According to PBE, GeSi3O8 in Cmmm has a m_e* of 0.40 mₑ.
At the LDA level, LiGe2N3 in Cmc21 shows a m_e* of 0.32 mₑ.